Task: estimate the harmonic transition-state theory on rev-vdW-DF2 result for the reaction CH2NH* → CH2* + NH* on Ru(0001) (remark: this method missed its lab check on barriers).
Answer: log10 k_fwd (s⁻¹) at 200 °C 3.0, log10 k_fwd (s⁻¹) at 300 °C 4.9, log10 k_fwd (s⁻¹) at 400 °C 6.2, common logarithm of the rate constant of the back reaction in s⁻¹ per site, at 300 °C and unit coverages -3.9 and log10 of the fraction of gas-phase collisions with the surface that lead to reaction at 300 °C 0.0

Q: What does harmonic transition-state theory on RPBE//rev-vdW-DF2 give for decomposition of adsorbed CCC(C)O to adsorbed CCO and adsorbed C2 on the Mo(321) surface?
A: The log10 k_fwd (s⁻¹) at 200 °C is 11.1, the log10 k_fwd (s⁻¹) at 300 °C is 11.4, the log10 k_fwd (s⁻¹) at 400 °C is 11.7 and the common logarithm of the rate constant of the back reaction in s⁻¹ per site, at 300 °C and unit coverages is 5.6.